Simulation summary

Calculations on Ag7Sn (space group Fm-3m) (+1% (111) biaxial strain) with HSE yield a calculated band gap of 0.0 eV.
With GGA-PBEsol, we obtain for Al3As2InP2 (space group Amm2) (+3.6% strain along the [100] axis, no transverse cell relaxation) an energy relative to the unstrained structure of 11.62 meV per atom and a stress along the uniaxial loading direction (positive for tension) of 4.438 GPa.
With RPA@r²SCAN, we obtain for CSi3 (space group Pmmn) a ΔEf of 0.1 eV/atom.
With GGA-PBEsol, we obtain for LaIrGe3 (space group I4mm) a volume of 20 A^3/atom.
Calculations on CuRh (space group P4/mmm) with vdW-DF2 yield a net magnetization of 0.4 μ_B/atom.
Calculations on F (space group R-3m) (4.5 GPa) with RS-DDH yield a calculated Eg^dir of 8.759 eV.
With DFT-LDA, we obtain for KPbSb (space group P63mc) a frequency of the lowest Γ-point optical mode (negative values denote imaginary frequencies) of 29.89 1/cm.
Calculations on SrCa3Ni4C4 (space group I-42m) with GGA-PBEsol yield a ΔEf of 0.0 eV/atom.
With r²SCAN, we obtain for AlAuIn4Se8 (space group P-42m) a density of 5.536 g/cm³, a mean NN distance of 2.518 Å, an a-axis lattice constant of 5.840 Å, a c lattice constant of 11.56 Å and an average nearest-neighbor distance at the 4-coordinate Au site of 2.617 Å.
Calculations on Al2Cu3Ru (space group Cmmm) (lattice parameters set to NiCu3Al2 values) with GGA-PBEsol yield a frequency of the lowest Γ-point optical mode (negative values denote imaginary frequencies) of 155.4 1/cm.
With SevenNet-l3i5 (machine-learned potential), we obtain for BrCa2IO (space group C2/m) (remark: without LO-TO splitting) a highest phonon wavenumber at q = 0 (without LO–TO splitting) of 498 1/cm.
Calculations on YNbSe4 (space group C2/c) (-2% biaxial strain in the (010) plane) with GGA-PBEsol yield a volume of 23 A^3/atom.
Calculations on Al2CaSe4 (space group I-4) with r²SCAN yield a low-frequency dielectric constant of 10.
With PBEsol+DMFT, we obtain for AlNNb2 (space group P63/mmc) a maximum dynamically screened moment of a d shell in the paramagnetic state of 0.039 μB, a maximum instantaneous local moment of a d shell of 1.691 μB and a mass enhancement factor of 1.099.
With GGA-PBEsol, we obtain for AsRb2SbZn2 (space group P-6m2) a volume of 30 A^3/atom.
Calculations on N2Nb3P2Ta (space group Cm) with r²SCAN+rVV10 yield a ΔE_mix vs. Cm TaNb3P4 and Cm TaNb3N4 of 261.9 meV per atom.
With r²SCAN, we obtain for Co3Al2Ge2 (space group Immm) (on the lattice of Co3Ga2Ge2) (remark: without LO-TO splitting) a highest phonon wavenumber at q = 0 (without LO–TO splitting) of 376 1/cm.
With WC, we obtain for Cl4CsK2Rb (space group P2/m) a CBM effective mass of 0.43 m_0.
Calculations on PbSe2Sn (space group P4/mmm) (+1.6% (001) biaxial strain, out-of-plane dimension fixed) with GGA-PBEsol yield a frequency of the lowest Γ-point optical mode (negative values denote imaginary frequencies) of -50.78 1/cm.
Calculations on palmierite-type Ba3Nb2O8 (space group R-3m) (-2.4% (0001) biaxial strain, out-of-plane dimension fixed) with HSE06+BSE yield a ground-state direct-exciton binding energy of 1.248 eV, an excitation energy of the lowest-lying bright excitonic state of 5.242 eV and a RI at 589 nm (incl. excitons) of 2.014.
Calculations on InNi2 (space group Fd-3m) with HSE yield a ΔEf of 0.0 eV/atom.
With OFR2, we obtain for ordered Mg0.25Cd0.75Se (space group C2/m) (remark: doubtful: the gap is so narrow that the bands may be crossed or inverted) a calculated Eg^dir of 0.285 eV.
Calculations on TiVInC (space group P-6m2) with HSE yield a calculated band gap of 0.0 eV.
Calculations on Ba2AgCu (space group R3m) (-1% biaxial strain in the (11-20) plane) with BEEF-vdW yield a DOS within ~0.2 eV of EF of 0.738 states/eV per atom, a mean Fermi velocity ⟨vF⟩ of 3.478 10⁵ m/s, an energy relative to the unstrained structure of 0.805 meV per atom and a mean in-plane normal stress in the tension-positive convention of -0.288 GPa.